Computed values

Compound  System  Method  Remark  Result
gaseous SnMe2Cl2  name: dichlorodimethyltin  binary-encounter-Bethe (BEB) theory on G0W0 levels//ωB97X-D3(BJ)  this method missed its lab check  maximum of the total ionization cross section σ_ion(E) for electron collisions 17.1 Å²
gaseous BHMe2  name: dimethylborane  binary-encounter-Bethe (BEB) theory on Hartree-Fock orbitals with an ωB97M-V threshold  this method missed its lab check  maximum of the total ionization cross section σ_ion(E) for electron collisions 8.23 Å²
gaseous HfCl3(NH2)  name: amidotrichlorohafnium  binary-encounter-Bethe (BEB) theory on G0W0 levels//ωB97X-D3(BJ)  not checked against measurements  maximum of the total ionization cross section σ_ion(E) for electron collisions 16.9 Å²; electron impact energy at maximum σ_ion 70 eV
gaseous Si(nPr)F3  name: trifluoro(propyl)silane  binary-encounter-Bethe (BEB) theory on Hartree-Fock orbitals with an ωB97M-V threshold  this method missed its lab check  maximum of the total ionization cross section σ_ion(E) for electron collisions 12.2 Å²
gaseous Cu(OAc)2  name: bis(acetato)copper  binary-encounter-Bethe (BEB) theory on G0W0 levels//ωB97X-D3(BJ)  not checked against measurements  maximum of the total ionization cross section σ_ion(E) for electron collisions 18.2 Å²; electron impact energy at maximum σ_ion 97 eV
gaseous SiH2(OH2)  name: aquadihydridosilicon  binary-encounter-Bethe (BEB) theory on Hartree-Fock orbitals with an ωB97M-V threshold  this method missed its lab check  maximum of the total ionization cross section σ_ion(E) for electron collisions 7.26 Å²
gaseous CoBr(CO)3  name: bromotricarbonylcobalt  binary-encounter-Bethe (BEB) theory on G0W0 levels//ωB97X-D3(BJ)  not checked against measurements; a ground state's spin is unsure  maximum of the total ionization cross section σ_ion(E) for electron collisions 16.3 Å²; electron impact energy at maximum σ_ion 92 eV
gaseous SbMe3  name: trimethylantimony  binary-encounter-Bethe (BEB) theory on Hartree-Fock orbitals with an ωB97M-V threshold  this method missed its lab check  maximum of the total ionization cross section σ_ion(E) for electron collisions 13.8 Å²
gaseous GaEt2  name: diethylgallium  binary-encounter-Bethe (BEB) theory on Hartree-Fock orbitals with an ωB97M-V threshold  this method missed its lab check  maximum of the total ionization cross section σ_ion(E) for electron collisions 14.8 Å²
gaseous Zr(NEtMe)2  name: bis(ethylmethylamido)zirconium  binary-encounter-Bethe (BEB) theory on G0W0 levels//ωB97X-D3(BJ)  not checked against measurements; a ground state's spin is unsure; spin-contaminated  maximum of the total ionization cross section σ_ion(E) for electron collisions 30.4 Å²; electron impact energy at maximum σ_ion 68 eV
gaseous La(vinyl)3  name: trivinyllanthanum  binary-encounter-Bethe (BEB) theory on G0W0 levels//ωB97X-D3(BJ)  not checked against measurements  maximum of the total ionization cross section σ_ion(E) for electron collisions 22.8 Å²; electron impact energy at maximum σ_ion 67 eV
gaseous SiMe2(OSiH3)  name: dimethyl(siloxo)silicon  binary-encounter-Bethe (BEB) theory on G0W0 levels//ωB97X-D3(BJ)  this method missed its lab check  maximum of the total ionization cross section σ_ion(E) for electron collisions 15.6 Å²